DFT results

Q: What does rev-vdW-DF2 give for cyclo-CCCCHCHCH adsorbed on Ir(111)?
A: The shortest interfacial C–Ir bond, adsorbate C to surface Ir is 1.99 Å, the longest C-C bond length in the adsorbate is 1.42 Å and the intra-adsorbate C–H bond length is 1.09 Å.

Task: estimate the rev-vdW-DF2 result for cyclo-CH2CH2CH2CH2CH_ads at the Al/Ir-terminated IrAl(110) surface.
Answer: shortest interfacial C–Ir bond, adsorbate C to surface Ir 2.17 Å and longest C-C bond length in the adsorbate 1.56 Å

Task: estimate the rev-vdW-DF2 result for CH2CHC adsorbate on IrSi(011) with Si termination, indexed with axes b < a < c.
Answer: shortest interfacial C–Ir bond, adsorbate C to surface Ir 2.01 Å, shortest interfacial C–Si bond, adsorbate C to surface Si 1.91 Å, longest C-C bond length in the adsorbate 1.51 Å and intra-adsorbate C–H bond length 1.10 Å